Relaxed structures from a DFT study of C on O's site next to W on In's site in In2O3 (Ia-3)

They can include metastable forms and reference structures, such as a clean host or a free molecule. Learned potentials proposed many of the starting structures, and made any amorphous part.

A periodic cell (CIn63O95W, charge +1), relaxed in r2SCAN:
160
Lattice="-10.1569 0 10.1569 -10.1569 0 -10.1569 0 -10.1569 -10.1569" pbc="T T T"
O -8.961 -9.047 -16.785
O -11.723 -8.956 -16.341
In -10.158 -7.618 -15.57
In -7.606 -9.813 -15.231
O -13.676 -8.965 -14.146
O -9.034 -8.586 -14.002
O -11.268 -6.629 -14.001
O -6.304 -9.027 -13.63
In -12.701 -7.642 -12.754
In -4.743 -10.155 -12.685
In -7.627 -7.567 -12.72
In -10.445 -5.066 -12.723
O -11.29 -8.958 -11.818
O -8.945 -6.181 -11.751
O -14.08 -8.566 -11.37
O -6.191 -6.653 -11.372
O -11.275 -3.599 -11.35
O -3.959 -8.592 -11.349
O -8.791 -8.828 -11.074
O -11.531 -6.424 -11.087
W -10.229 -7.68 -10.401
In -12.695 -9.804 -10.167
In -2.541 -9.817 -10.156
In -7.598 -5.4 -10.203
In -12.698 -4.738 -10.127
In -15.24 -7.621 -9.816
In -5.077 -7.618 -9.821
In -10.157 -2.552 -9.819
O -6.668 -8.957 -9.067
O -9.095 -6.691 -9.147
O -13.679 -6.265 -9.063
O -11.723 -1.206 -9.054
O -16.813 -8.962 -9.036
O -1.122 -8.591 -8.952
C -11.116 -8.494 -9.03
O -3.525 -6.274 -9.036
O -8.595 -3.924 -9.03
O -14.122 -3.502 -8.953
O -14.049 -9.039 -8.599
O -3.891 -9.04 -8.586
O -16.436 -6.199 -8.585
O -6.315 -6.199 -8.604
O -11.356 -3.959 -8.585
O -8.962 -1.134 -8.587
In -10.496 -10.15 -7.609
In -17.777 -7.619 -7.611
In -12.676 -7.62 -7.622
In -7.608 -7.634 -7.626
In -2.545 -7.619 -7.612
In -14.891 -5.084 -7.617
In -9.824 -5.054 -7.604
In -4.746 -5.078 -7.624
In -12.7 -2.534 -7.619
In -7.613 -2.542 -7.618
In -10.497 -0.002 -7.618
O -16.43 -3.966 -6.654
O -6.277 -3.965 -6.65
O -14.037 -1.117 -6.656
O -8.937 -9.031 -6.64
O -11.338 -6.175 -6.636
O -1.201 -6.198 -6.629
O -16.35 -8.589 -6.264
O -6.183 -8.589 -6.291
O -14.101 -6.659 -6.29
O -3.968 -6.637 -6.272
O -8.58 -6.267 -6.27
O -9.036 -3.504 -6.27
O -11.27 -1.572 -6.283
O -18.751 -6.282 -6.182
O -13.663 -3.884 -6.196
O -3.512 -3.875 -6.196
O -6.648 -1.199 -6.192
O -11.724 -8.951 -6.137
In -10.154 -7.617 -5.418
In -15.232 -2.54 -5.429
In -5.076 -2.535 -5.421
In -7.61 -9.81 -5.077
In -12.691 -5.422 -5.078
In -2.542 -5.406 -5.083
In -17.767 -4.727 -5.092
In -7.615 -4.732 -5.084
In -12.703 -0.352 -5.094
In -15.227 -7.616 -4.737
In -5.087 -7.612 -4.745
In -10.163 -2.547 -4.738
O -16.792 -6.263 -3.981
O -6.653 -6.273 -3.974
O -11.724 -3.88 -3.962
O -1.557 -3.883 -3.961
O -8.591 -1.195 -3.966
O -13.688 -8.964 -3.948
O -9.035 -8.577 -3.879
O -11.267 -6.644 -3.874
O -16.343 -3.501 -3.887
O -6.193 -3.505 -3.877
O -14.121 -1.57 -3.885
O -3.968 -1.575 -3.868
O -6.272 -9.031 -3.511
O -14.032 -6.193 -3.514
O -3.868 -6.193 -3.495
O -8.955 -3.958 -3.505
O -19.095 -3.94 -3.527
O -11.37 -1.118 -3.519
In -15.564 -5.064 -2.556
In -17.76 -2.52 -2.553
In -14.892 0.001 -2.552
In -9.833 -0.013 -2.584
In -9.816 -10.154 -2.539
In -12.694 -7.618 -2.539
In -7.622 -7.618 -2.535
In -10.498 -5.079 -2.533
In -5.428 -5.078 -2.537
In -2.543 -2.557 -2.537
In -12.699 -2.544 -2.544
In -7.617 -2.53 -2.537
O -11.357 -9.042 -1.568
O -8.958 -6.196 -1.563
O -14.031 -3.955 -1.568
O -3.864 -3.997 -1.555
O -16.429 -1.103 -1.567
O -6.305 -1.085 -1.549
O -6.193 -6.65 -1.201
O -11.262 -3.499 -1.2
O -19.206 -1.589 -1.2
O -9.051 -1.498 -1.201
O -8.592 -8.967 -1.114
O -11.73 -6.274 -1.109
O -16.79 -3.864 -1.13
O -6.647 -3.87 -1.116
O -13.656 -1.176 -1.13
O -3.515 -1.215 -1.114
In -10.161 -7.619 -0.338
In -15.226 -2.526 -0.344
In -5.083 -2.538 -0.336
In -7.619 -5.424 0.004
In -12.695 -4.733 0.005
In -17.781 -0.347 0.003
In -7.649 -0.35 0.037
In -10.165 -2.536 0.347
O -8.593 -3.883 1.104
O -11.744 -1.203 1.098
O -9.046 -6.653 1.206
O -14.126 -3.508 1.196
O -16.355 -1.573 1.196
O -6.199 -1.568 1.202
O -11.361 -3.965 1.575
O -8.964 -1.144 1.589
In -9.819 -5.082 2.539
In -7.616 -2.551 2.541
In -12.702 -2.533 2.539
In -15.58 0 2.541
In -5.422 -0.007 2.537
O -14.037 -1.109 3.515
O -9.044 -3.514 3.875
O -11.271 -1.56 3.876
O -6.647 -1.199 3.963
In -12.699 -0.343 5.094
In -10.152 -2.526 5.412
O -8.588 -1.184 6.195
O -11.356 -1.132 6.663
